binary-encounter-Bethe (BEB) theory on Hartree-Fock orbitals with an ωB97M-V threshold predicts that gaseous InHMeCl (name: chlorohydrido(methyl)indium) (remark: not checked against measurements) has a total electron-impact ionization cross section at 12 eV of 0.292 Å², a total electron-impact ionization cross section at 15 eV of 1.60 Å², a total electron-impact ionization cross section at 20 eV of 4.15 Å², a total electron-impact ionization cross section at 30 eV of 7.32 Å², a total electron-impact ionization cross section at 50 eV of 9.98 Å² and a total electron-impact ionization cross section at 70 eV of 10.5 Å².